hydroxyl-covered (-111) face of monoclinic-phase HfO2 with 2.3 singly coordinated and 2.3 bridging OH species per nm², reaction O-H* + HfCl4 → O-HfCl3* + HCl at a full inhibitor layer of butanethiol (bound by BuSH + OH* → C4H9S* + H2O; 3.8 per nm²), less one molecule per cell,, A = 1.31 nm², P = 10 Pa by transition-state theory on HSE06-D3(BJ)//r2SCAN+rVV10 (remark: not checked against measurements; from a constrained structure, not a true saddle; with estimated vibrations) => log10 of the net rate per site in s⁻¹, ignoring competing reactions (150 °C) 4.0, log10 of the net rate per site in s⁻¹, ignoring competing reactions (250 °C) 4.1, log10 of the net rate per site in s⁻¹, ignoring competing reactions (350 °C) 4.1
dried amorphous SiO2, with strained, exposed Si and 1.4 free OH per nm², reaction O-H* + Hf(MeCp)2Me(OMe) → O-Hf(MeCp)2(OMe)* + CH4 (Hf(MeCp)2Me(OMe) = methoxo(methyl)bis(methylcyclopentadienyl)hafnium), 1.45 nm² cell, gas at 10 Pa by transition-state theory on ωB97M-V//r2SCAN+rVV10 (remark: r2SCAN+rVV10 missed its lab check on sticking probabilities; one patch of a glass that a learned potential made; the slab has a lower form; with estimated vibrations) => log10 of the net rate per site in s⁻¹, ignoring competing reactions (150 °C) -10.2, log10 of the net rate per site in s⁻¹, ignoring competing reactions (250 °C) -5.8, log10 of the net rate per site in s⁻¹, ignoring competing reactions (350 °C) -3.0, log10 of the net rate per site in s⁻¹, ignoring competing reactions (450 °C) -3.0
bare TiN(100), reaction ZrCp(NMe2)3 → Zr(C5H5)(NMe2)2* + NMe2* (ZrCp(NMe2)3 = (cyclopentadienyl)tris(dimethylamido)zirconium) at a full inhibitor layer of butanethiol (bound by BuSH → C4H9S* + ½ H2; 5.6 per nm²), less one molecule per cell,, 1.78 nm² cell, gas at 10 Pa by transition-state theory on rev-vdW-DF2//r2SCAN+rVV10 (remark: not checked against measurements; from a constrained structure, not a true saddle; its electronic state is in doubt; the final products' energy is unknown; the inhibitors move aside, over an unknown barrier; the reference layer relaxed to a lower form; with estimated vibrations) => log10 of the net rate per site in s⁻¹, ignoring competing reactions (150 °C) -69.9, log10 of the net rate per site in s⁻¹, ignoring competing reactions (250 °C) -57.9, log10 of the net rate per site in s⁻¹, ignoring competing reactions (350 °C) -49.7
bare W(110), reaction AlCl3 → AlCl2* + Cl* at a full inhibitor layer of aniline (bound by aniline → C6H6N* + ½ H2; 2.7 per nm²), less one molecule per cell,, 1.48 nm² cell, gas at 10 Pa by transition-state theory on rev-vdW-DF2//r2SCAN+rVV10 (remark: not checked against measurements; the product can fall back, so it assumes a further step that takes 1 s; with estimated vibrations) => log10 of the net rate per site in s⁻¹, ignoring competing reactions (150 °C) 0.1, log10 of the net rate per site in s⁻¹, ignoring competing reactions (250 °C) 0.1, log10 of the net rate per site in s⁻¹, ignoring competing reactions (350 °C) 0.1
clean Ru(0001), reaction Ru(tmm)(CO)3 → Ru(tmm)(CO)2* + CO* (Ru(tmm)(CO)3 = tricarbonyl(trimethylenemethane)ruthenium) at a full inhibitor layer of FC6H4NH2 (bound by FC6H4NH2 → C6H5NF* + ½ H2; 2.5 per nm²), A = 1.57 nm², P = 10 Pa by transition-state theory on r2SCAN+rVV10 (remark: not checked against measurements; from a constrained structure, not a true saddle; the inhibitors move aside, over an unknown barrier; the top may be a constrained point on the way into the layer; with estimated vibrations) => log10 of the net rate per site in s⁻¹, ignoring competing reactions (150 °C) -17.1, log10 of the net rate per site in s⁻¹, ignoring competing reactions (250 °C) -14.2, log10 of the net rate per site in s⁻¹, ignoring competing reactions (350 °C) -12.1